First-principles data

Crystal & Space group & Case & Functional & Remark & Result \\
\hline
clean Ge(100)-p(2×2) surface with asymmetric dimers & - & surface Ge atom (bonded to H and 3 Ge; 0.4 Å below the adsorbate-free surface's top heavy atom) beside the adsorbed product of the step H2S → SH* + H* (H2S dissociates at a bond to H), at a coverage of 0.78/nm² & HSE06 ΔSCF on r2SCAN+rVV10 geometries & its lab check passed, but had no case like this; a 3p hole stands in for the 3d one; the product may have lower forms & E$_B$(Ge 3d5/2) (adsorbate-free surface E$_{vac}$ = 0, calibrated to one experimental line) 34.00 eV; binding energy offset of the germanium 3d5/2 photoemission peak from the substrate's own peak 0.18 eV \\
4H-SiC & P6$_3$mc, #186 & C self-interstitial complexed with Ga on the Si site, 4H, q = 0, Cs symmetry & HSE06 at r2SCAN's lattice & - & bond length r(C–C) in the defect center 1.281 Å \\
amorphous Ga-Zn-O with Ga:Zn = 1:1 & - & O atom (bonded to 2 Ga and 1 Zn at 1.83 to 2.03 Å) (the lower in coupling of 2 such), pristine, quenched model 6 & r2SCAN with semicore states & such values missed their lab check; a learned potential made the glass; the sign means little, as η is near 1 & ¹⁷O quadrupole coupling constant (C_Q) 4.58 MHz \\
zinc-blende ZnS(110), with one H2S for each top Zn, a third of them split into SH and H & - & band of the S-H stretch of hydrogen-bonded SH2 bonded to Zn (the lower in wavenumber of 2 such; one mode per cell) at the reacting site before the step S-H* + HfCl4 → S-HfCl3* + HCl, 1.2 nm² cell & r2SCAN+rVV10 & not checked against measurements & infrared intensity I$_⊥$ (per cell, field perpendicular to the surface plane) 0.1 km/mol \\
OH-functionalized Si(111) surface with one group bonded to each top-layer Si & - & band of the Si-O stretch of OH bonded to Si (5 modes per cell) at the reacting site before the step O-H* + MoO2Cl2 → O-MoO2Cl* + HCl, supercell cross-section 1.2 nm² & DFT-PBEsol & not checked against measurements; an idealized termination & infrared intensity I$_⊥$ (per cell, field perpendicular to the surface plane) 210 km/mol \\
magnesium at a Σ3 (110) twist grain boundary in body-centered cubic molybdenum & - & occupying Mo lattice sites, 1.19 solutes per nm² & DFT (r2SCAN) & the solute's site lies off the boundary plane & shortest Mg–Mo interatomic distance 2.72 Å; net atomic charge of the Mg solute from Bader analysis 1.56 e; additional expansion perpendicular to the boundary plane vs. the clean boundary 0.00 Å \\
ordered Hf$_{0.5}$Zr$_{0.5}$O$_2$ & Pc, #7 & Ta on the Hf site complexed with La on the Zr site, polar orthorhombic phase, Hf and Zr in alternate (001) planes, charge -1, spin 1/2, about C1 symmetry, nucleus: Zr with 7 O at 2.04 to 2.26 Å, 3.45 Å from the atom with the most spin & hybrid DFT (HSE06) & - & atomic spin population (Voronoi partitioning) 0.009 electrons; site-projected net spin of s character (PAW sphere) 0.002 electrons; d-projected spin magnetization within the atom's PAW sphere 0.007 electrons \\
gas-phase dissociation Co(MeCp)(chd) → Co(MeCp) + chd & - & chd: 1,3-cyclohexadiene & ωB97M-V//ωB97X-D3(BJ) & not checked against measurements & energy required to break the bond at T = 0 K 2.34 eV \\
ZrCl$_4$ on copper (100) covered by half a monolayer of Cl in fourfold hollow sites (c(2×2) overlayer) & - & not dissociated, surface concentration 0.99E14 cm-2 & r2SCAN+rVV10 & - & adsorption-induced deformation energy of the surface 0.00 eV; adsorbate preparation energy 0.03 eV; interaction energy of the strained adsorbate and surface in the distortion/interaction analysis -0.48 eV; nonlocal correlation contribution to the adsorption energy (dispersion) -0.36 eV; ΔZPVE upon adsorption 0.01 eV; highest-frequency harmonic mode of the adsorbate 419 cm^-1 \\
monoclinic HfO2 & P21/c & Sr on Hf's site next to W on Hf's site, charge -1, spin 1/2, about C1 symmetry, nucleus: O with 1 W at 1.91 Å, 1 Hf at 2.07 Å and 1 Sr at 2.46 Å, 1.91 Å from the atom with the most spin & hybrid DFT (HSE06) & the sign means little, as η is near 1 & quadrupolar coupling constant χ of oxygen-17 -3.30 MHz; nuclear quadrupole coupling asymmetry η 0.94 \\
amorphous SiO$_2$ after drying, with 1.4 free OH/nm² and exposed, strained Si centers & - & Hf atom (bonded to 10 C and 2 Cl, and to O of the surface) of intact adsorbed HfCp2Cl2, at a coverage of 0.69/nm² & HSE06 ΔSCF on r2SCAN+rVV10 geometries & not checked against measurements; one small patch, and a learned potential made the glass; the surface is metastable, as it has a lower form; less sure for a transition metal in a compound & core-level Hf 4f7/2 binding-energy shift (relative to Hf bonded to 2 Cl and 10 C in gaseous HfCp2Cl2) 0.91 eV \\
bixbyite In$_2$O$_3$ & Ia$\bar{3}$, #206 & In-site vacancy complexed with N on the O site, In site surrounded by 6 O atoms averaging 2.19 Å away, m$_{tot}$(q = +1) = 1 μB, m$_{tot}$(q = 0) = 2 μB, q = +1 not in its ground-state configuration & DD-r2SCAN & one charge is never the lowest (negative U); the host also self-traps holes; such values missed their lab check & 0 K emission peak width (FWHM) for capture of a VBM hole by the 0 charge state 0.44 eV \\
Al$_7$BN$_8$ & Cm, #8 & Re on the Al site, chemically ordered alloy, 4b site, 4 N neighbors, mean bond length 1.90 Å & r2SCAN with HSE06 band edges & - & ZPL of the conduction-band-to-defect transition (initial charge state +2) 2.58 eV; Franck–Condon shift for electron capture at charge +2 0.66 eV; average phonon energy ⟨ħω⟩ for electron trapping at a defect of charge +2 85 meV; lower bound on the Huang–Rhys factor S for electron capture in charge state +2 7.7; classical nonradiative multiphonon (NMP) barrier for electron capture in charge state +2 1.40 eV; PL FWHM (300 K, electron capture, initial charge +2) 0.58 eV \\
a shorted capacitor of wurtzite Al0.67Sc0.33N (0001) between IrO2-ended SrIrO3(001) electrodes & - & 8 cation planes thick, ordered alloy with zigzag chains of the rarer cation, cubic perovskite SrIrO3 strained to fit the film, single domain, polarity named as it started, planes counted from the interface that the polarization points away from & r2SCAN+rVV10 & not checked against measurements; the electrode is strained by up to 5.1%; the film didn't stay uniform, so its phase and any polarization are only the starting ones; an electrode reconstructed; an interface reacted & out-of-plane polar offset Δz(cation–anion) at cation plane 1 0.71 Å; out-of-plane polar offset Δz(cation–anion) at cation plane 2 0.47 Å; out-of-plane polar offset Δz(cation–anion) at cation plane 3 0.47 Å; out-of-plane polar offset Δz(cation–anion) at cation plane 4 0.47 Å; out-of-plane polar offset Δz(cation–anion) at cation plane 5 0.47 Å; out-of-plane polar offset Δz(cation–anion) at cation plane 6 0.48 Å \\
Rh & Fm$\bar{3}$m, #225 & cleavage along a (111) plane doped with Y at Rh sites, Y coverage 4.0 atoms nm⁻² or 1 per 4 primitive 1×1 cells, no net cell charge, cleavage through a 2.19 Å interlayer gap & RPBE on rescaled r2SCAN geometries & the same calculation in r2SCAN missed its lab check; may be of another magnetic state & relaxed ΔW$_{sep}$ per Y atom (bulk-to-surface E$_{seg}$, negative if embrittling) -1.15 eV; change in relaxed work of separation ΔW$_{sep}$/W$_{sep}$,0 relative to the pure crystal -19.6 % \\
gaseous V(C12H18N)2 (C12H18N has SMILES c1c[cH-]c(CCN2CCCCC2)c1) & - & derived from the crystal (space group P21/c, 2 formula units per primitive cell) & rev-vdW-DF2 & - & molecular dipole moment 0.86 D; mean V-C bond length 2.264 Å \\
bare β-Ga$_2$O$_3$ (010) surface & - & Mo atom (in ClMoO2; bonded to 2 O and Cl, and to 2 O of the surface) of reacted MoO2Cl2 (split into ClMoO2 (on Ga and O) and Cl (on Ga)), at a coverage of 0.73/nm² & r2SCAN+rVV10 & the surface is metastable, as it has a lower form; other products may be lower & minimum Mo–O bond length 1.67 Å; maximum bond distance r$_{max}$(Mo–O) 1.76 Å; d_Mo-Cl 2.70 Å; closest Mo–O contact distance to the surface 1.80 Å; maximum Mo–O bond distance to the substrate 1.99 Å; height along the surface normal, measured from the adsorbate-free slab's topmost heavy atom 1.6 Å \\
the gas-phase protolysis Sc(CH3O)2Cl + CH3OH → Sc(CH3O)3 + HCl & - & - & ωB97X-D3(BJ) & - & Sc–O internuclear separation for the new bond in the first-listed product 1.88 Å; Mayer bond index for the Sc-O bond formed in the first product 0.87; net atomic charge of Sc in the first product by Hirshfeld partitioning 0.84 e; H-Cl distance (new bond, second product) 1.28 Å; Mayer bond order of the new H-Cl bond in the second product 0.99 \\
amorphous Ga-Zn-O with Ga:Zn = 5:1 & - & O atom (neighbours Ga at 1.83 Å (which has 4 O), Ga at 1.84 Å (5 O), Zn at 2.03 Å (5 O)), defect-free, quenched sample 4, rearranged to a lower-energy structure, broadened by 1 eV, energy axis aligned to the experimental ZnO peak & LAK with a full core hole on r2SCAN geometries & such values missed their lab check; a learned potential made the glass & leading-edge position of the O K-edge XAS at σ$_{abs}$ = 0.25 Mb 532.64 eV; center of gravity of the O K-edge absorption from 528 to 548 eV 538.65 eV; E$_{peak}$ (O K-edge XAS, peak 1 of 3) 534.1 eV; energy of the 2nd of 3 peaks in the O K-edge XANES 536.8 eV; energy position of peak 3 of 3 in the O K-edge absorption spectrum 540.0 eV \\
germanium dangling bond back-bonded to three germanium atoms near the interface of Al$_2$O$_3$ with Ge(001) & - & 0.7 Å into the Ge from interface 1, the upper (001) face of Ge against Al2O3, total charge 0, reaction: Ge-H + H′2 → Ge-H′ + HH′ & r2SCAN+rVV10 & one path at one site in one model; an end point may not be fully relaxed; the path dips below its start; not checked against measurements & reaction energy (negative = exothermic) 0.00 eV \\
O vacancy with added 2 H near the interface of amorphous Al2O3 on SnO(001) & - & in the amorphous Al$_2$O$_3$, 1.1 Å away from interface 1 & HSE06+D3(BJ) & one site in one model; not checked against measurements & energy of reaction for passivation, with the atomic chemical potential fixed by H$_2$ molecules and E$_F$ at the centre of the SnO band gap (negative if energy is released) -1.13 eV \\
amorphous Al2O3 with 7.2 OH per nm² & - & C atom (in a molecule with no bond to the surface; bonded to 2 H and 2 C; one of 2 alike) of intact adsorbed (benzene)(1,3-cyclohexadiene)ruthenium, coverage 0.90 per nm² & r2SCAN+rVV10 & one small patch, and a learned potential made the glass; the surface is metastable, as it has a lower form & minimum C–H bond length 1.09 Å; maximum bond distance r$_{max}$(C–H) 1.10 Å; length of the shortest carbon–carbon bond 1.52 Å; largest bond length d(C–C) 1.53 Å; height along the surface normal, measured from the adsorbate-free slab's topmost heavy atom 2.4 Å \\
TaB2 & P6/mmm & Ru on Ta's site & DFT (r2SCAN) & not checked against measurements; the ideal crystal is unstable in this method & solution energy of Ru relative to bulk Ru and bulk Ta 1.81 eV \\
the reaction Al(CH3)3* → Al(CH3)2* + CH3* on Al-terminated RuAl(100) precovered with 2.5 (EtCp) per nm² & - & 1.61 nm² cell & RPBE//rev-vdW-DF2 & the barrier may be far too high, as the path may not begin at the reactant's lowest pose; the saddle has no imaginary mode on a rigid slab; the layer rearranges into a higher form than its reference, and a lower one may exist; the search may have missed a lower arrangement of the layer; any barrier to entering the layer is left out & apparent activation energy relative to the gas-phase reactant 2.20 eV \\